[DFT (r2SCAN)] SrY₂Te₃ (space group P6₃/mmc): rms electron velocity at the Fermi level = 4.74 10⁵ m/s, Drude plasma frequency for E ∥ a = 3.50 eV, plasma frequency along the b axis = 3.50 eV, plasma frequency ωp along c = 1.95 eV
[DFT (r2SCAN)] MgHf₃N₄ (space group Pm3̄m): rms electron velocity at the Fermi level = 11.73 10⁵ m/s, Drude plasma frequency for E ∥ a = 6.73 eV, plasma frequency along the b axis = 6.73 eV, plasma frequency ωp along c = 6.73 eV
[DFT (r2SCAN)] Ba₂TiTaO₆ (space group Fm3̄m): rms electron velocity at the Fermi level = 3.84 10⁵ m/s, Drude plasma frequency for E ∥ a = 2.70 eV, plasma frequency along the b axis = 2.70 eV, plasma frequency ωp along c = 2.70 eV
[DFT (r2SCAN)] AgAl₃ (space group Pm3̄m): rms electron velocity at the Fermi level = 14.97 10⁵ m/s, Drude plasma frequency for E ∥ a = 10.51 eV, plasma frequency along the b axis = 10.51 eV, plasma frequency ωp along c = 10.51 eV
[DFT (r2SCAN)] TiNi₂In₂ (space group P3̄m1): rms electron velocity at the Fermi level = 3.35 10⁵ m/s, Drude plasma frequency for E ∥ a = 1.78 eV, plasma frequency along the b axis = 1.78 eV, plasma frequency ωp along c = 3.15 eV
[DFT (r2SCAN)] Cu₂Si (space group Fm3̄m): rms electron velocity at the Fermi level = 11.19 10⁵ m/s
[DFT (r2SCAN)] CsNi₂P₂ (space group C2/m): rms electron velocity at the Fermi level = 5.56 10⁵ m/s, Drude plasma frequency for E ∥ a = 4.34 eV, plasma frequency along the b axis = 3.35 eV, plasma frequency ωp along c = 1.54 eV, intermediate plasma frequency ωp normalized to the smallest ωp = 3.5
[DFT (r2SCAN)] PbTaS₃ (space group Pnma): rms electron velocity at the Fermi level = 3.09 10⁵ m/s, Drude plasma frequency for E ∥ a = 0.64 eV, plasma frequency along the b axis = 3.56 eV, plasma frequency ωp along c = 0.87 eV
[DFT (r2SCAN)] CdI2-type zirconium ditelluride: rms electron velocity at the Fermi level = 3.63 10⁵ m/s, Drude plasma frequency for E ∥ a = 1.49 eV, plasma frequency along the b axis = 1.49 eV, plasma frequency ωp along c = 0.50 eV
[DFT (r2SCAN)] C15 ZrMo₂: rms electron velocity at the Fermi level = 6.00 10⁵ m/s
[DFT (r2SCAN)] DyNiGa₄ (space group Cmcm): rms electron velocity at the Fermi level = 7.07 10⁵ m/s, intermediate plasma frequency ωp normalized to the smallest ωp = 1.4
[DFT (r2SCAN)] Nb₃SiO₆F₆ (space group Im3̄m): rms electron velocity at the Fermi level = 4.06 10⁵ m/s, Drude plasma frequency for E ∥ a = 2.69 eV, plasma frequency along the b axis = 2.69 eV, plasma frequency ωp along c = 2.69 eV
[DFT (r2SCAN)] InTiNb₂O₆ (space group P6₃/mcm): rms electron velocity at the Fermi level = 2.85 10⁵ m/s
[DFT (r2SCAN)] Ti₃InN (space group Pm3̄m): rms electron velocity at the Fermi level = 1.27 10⁵ m/s, Drude plasma frequency for E ∥ a = 1.00 eV, plasma frequency along the b axis = 1.00 eV, plasma frequency ωp along c = 1.00 eV
[DFT (r2SCAN)] RuCuZn4 (space group Amm2): rms electron velocity at the Fermi level = 5.16 10⁵ m/s, Drude plasma frequency for E ∥ a = 5.25 eV, plasma frequency along the b axis = 4.99 eV, plasma frequency ωp along c = 4.98 eV
[DFT (r2SCAN)] AuZn₂ (space group I4/mmm): rms electron velocity at the Fermi level = 13.65 10⁵ m/s, Drude plasma frequency for E ∥ a = 8.76 eV, plasma frequency along the b axis = 8.76 eV, plasma frequency ωp along c = 8.54 eV
[DFT (r2SCAN)] ScZr3C4 (space group Pm-3m): rms electron velocity at the Fermi level = 6.67 10⁵ m/s, Drude plasma frequency for E ∥ a = 4.92 eV, plasma frequency along the b axis = 4.92 eV, plasma frequency ωp along c = 4.92 eV
[DFT (r2SCAN)] rock-salt niobium carbide: rms electron velocity at the Fermi level = 8.55 10⁵ m/s, Drude plasma frequency for E ∥ a = 7.71 eV, plasma frequency along the b axis = 7.71 eV, plasma frequency ωp along c = 7.71 eV
[DFT (r2SCAN)] TiHg₂ (space group P3̄m1): rms electron velocity at the Fermi level = 3.66 10⁵ m/s, Drude plasma frequency for E ∥ a = 3.32 eV, plasma frequency along the b axis = 3.32 eV, plasma frequency ωp along c = 5.03 eV
[DFT (r2SCAN)] Hg2Te (space group P-3m1): rms electron velocity at the Fermi level = 9.88 10⁵ m/s, Drude plasma frequency for E ∥ a = 5.69 eV, plasma frequency along the b axis = 5.69 eV, plasma frequency ωp along c = 6.01 eV
[DFT (r2SCAN)] NbW₃ (space group Immm): rms electron velocity at the Fermi level = 9.05 10⁵ m/s
[DFT (r2SCAN)] TaBeB (space group I4̄m2): rms electron velocity at the Fermi level = 6.49 10⁵ m/s, Drude plasma frequency for E ∥ a = 2.88 eV, plasma frequency along the b axis = 2.88 eV, plasma frequency ωp along c = 2.58 eV
[DFT (r2SCAN)] AuCu3-type ScIn3 (space group Pm-3m): rms electron velocity at the Fermi level = 7.91 10⁵ m/s, Drude plasma frequency for E ∥ a = 6.17 eV, plasma frequency along the b axis = 6.17 eV, plasma frequency ωp along c = 6.17 eV
[DFT (r2SCAN)] MoON (space group Pmmn): rms electron velocity at the Fermi level = 4.84 10⁵ m/s, Drude plasma frequency for E ∥ a = 6.91 eV, plasma frequency along the b axis = 2.43 eV, plasma frequency ωp along c = 0.43 eV